HSE06 gives Ag4TiTe4 [I-42m] a high-frequency dielectric constant of 8.48, an index of refraction (n) of 2.91, a double refraction of 0.012, a below-bandgap Fresnel reflectance of 0.239 and an electronic contribution to the polarizability of 44.1 Å³ per formula unit.
r2SCAN + SOC gives hole carriers in orthorhombic La4SiO8 [Pnma, no. 62] a Seebeck coefficient S at T = 300 K and doping concentration 1e+18 cm⁻³ of 702 uV/K, a Seebeck coefficient S at T = 300 K and doping concentration 1e+19 cm⁻³ of 504 uV/K, a Seebeck coefficient S at T = 300 K and doping concentration 1e+20 cm⁻³ of 306 uV/K and a Seebeck coefficient S at T = 300 K and doping concentration 1e+21 cm⁻³ of 116 uV/K.